- Cs₂Be₂Br₅Cl [Cm]: r2SCAN heat of formation -1.7 eV/atom
- NbNi2 [P6/mmm]: HSE06 heat of formation 0.0 eV/atom
- BaCaLi₂Zn₂ [P3̄m1]: MS-B86bl heat of formation -0.1 eV/atom
- In₃GaSb₄Se₄ [Cm]: rVV10 heat of formation -0.3 eV/atom
- NaFeO3 [R-3]: HSE06 heat of formation -1.2 eV/atom
- In3TeSeS [P3m1]: rev-vdW-DF2 heat of formation -0.4 eV/atom
- Ta₄GeSi [I422]: LDA heat of formation -0.4 eV/atom
- Hf₂Si₂SeS [P4mm]: PBEsol heat of formation -1.2 eV/atom
- HfNbSi2O7 [C2]: PBEsol heat of formation -2.7 eV/atom
- MgLiAgTiSe₄ [I4̄]: PBEsol heat of formation -0.9 eV/atom
- YRuPdSi2 [I-4m2]: r²SCAN+SOC heat of formation -1.0 eV/atom
- Cs2SnCl2Br2 [I4/mmm]: LDA heat of formation -1.9 eV/atom
- HfTiGe [Ima2]: PBEsol heat of formation -0.6 eV/atom
- PdPt5Ge3 [Amm2]: PET-OMat-S (machine-learned potential) heat of formation -0.4 eV/atom
- RuPdZn2 [P4/mmm]: PET-OMAD-S (machine-learned potential) heat of formation -0.2 eV/atom
- stannite Cu₂ZnGeTe₄: PET-OMat-S+D3(BJ) (machine-learned potential) heat of formation -0.1 eV/atom
- CaAg3Si2 [P6/mmm]: HSE06 (remark: doubtful: it includes the strain energy of another functional's geometry) heat of formation 0.0 eV/atom
- CZGeSe (Cu₂ZnGeSe₄) [I4̄]: SCAN (remark: doubtful: it includes the strain energy of another functional's geometry) heat of formation -0.4 eV/atom
- BaSrSbF [P4/nmm]: PBEsol heat of formation -2.0 eV/atom
- YCu3Zn2 [Cmmm]: PET-MAD-S 1.6 (machine-learned potential) heat of formation -0.3 eV/atom
- AlZnSn [P6₃mc]: PBEsol heat of formation 0.1 eV/atom
- MnVCo₆Ga₄ [C2/m]: mBEEF (remark: doubtful: it includes the strain energy of another functional's geometry) heat of formation -0.4 eV/atom
- LaY₂Cu [P4mm]: SevenNet-l3i5 (machine-learned potential) heat of formation -0.1 eV/atom
- RbLiHgF₆ [P312]: LDA heat of formation -2.1 eV/atom